Computed values

PBEsol gives SrAu6Ge (R-3m) a mean atomic volume of 21.5 A^3/atom. MACE-MPA-0 (machine-learned potential) predicts that Ni5Co5Cu (No. 8) has a mean atomic volume of 11.0 A^3/atom. HSE06 predicts that Sc4N2O3 (No. 12) has a mean atomic volume of 12.4 A^3/atom. HSE06 predicts that BaTa2Se5S (No. 8) has a mean atomic volume of 30.0 A^3/atom. PET-OMat-S (machine-learned potential) predicts that ordered Mg0.25Cd0.75Te (No. 221) has a mean atomic volume of 28.4 A^3/atom. r2SCAN predicts that Ba2PbSrO4 (Cmmm) has a mean atomic volume of 19.4 A^3/atom. SevenNet-0 (machine-learned potential) gives BaSrCrO4 (No. 11) a mean atomic volume of 17.6 A^3/atom. r2SCAN gives ZnSnBi2 (I-42d) a mean atomic volume of 34.7 A^3/atom. PET-OMat-S+D3(BJ) (machine-learned potential) gives ordered Hg0.4Zn0.6S (No. 44) a mean atomic volume of 21.8 A^3/atom. PBEsol predicts that InGa3N2As2 (Cm) has a mean atomic volume of 17.7 A^3/atom. r2SCAN gives Co7Rh (No. 44) a mean atomic volume of 11.2 A^3/atom. r2SCAN gives SrRu2Ge2 (No. 139) a mean atomic volume of 19.3 A^3/atom. MACE-MPA-0 (machine-learned potential) predicts that AgCo4MnTe5Se3 (No. 8) has a mean atomic volume of 21.4 A^3/atom. PET-OMat-S (machine-learned potential) gives VFe2Sn3 (No. 65) a mean atomic volume of 18.8 A^3/atom. r2SCAN gives Cs4Rb4ZnHgBi4 (No. 12) a mean atomic volume of 54.3 A^3/atom. rev-vdW-DF2 predicts that Hf4Te3SH4Br4 (No. 160) has a mean atomic volume of 20.1 A^3/atom. PBEsol gives Co2PtAl3 (P4/mmm) a mean atomic volume of 12.3 A^3/atom. r²SCAN+D3(BJ)+SOC gives ordered TiGe0.5Si1.5 (No. 25) a mean atomic volume of 14.2 A^3/atom. PET-MAD-S 1.6 (machine-learned potential) gives Cs4Mg2Pb2AsP3 (No. 42) a mean atomic volume of 33.0 A^3/atom. r2SCAN predicts that Fe4CoGa (Cm) has a mean atomic volume of 11.9 A^3/atom. PET-OMat-S (machine-learned potential) predicts that IrRhGa8Al2 (No. 97) has a mean atomic volume of 17.0 A^3/atom. HSE06 predicts that Mg3YLu3Co2 (No. 6) has a mean atomic volume of 23.1 A^3/atom. r2SCAN gives Na2ThAs2 (No. 164) a mean atomic volume of 26.4 A^3/atom. HSE06 gives Zn8N4HF3 (No. 21) a mean atomic volume of 11.0 A^3/atom.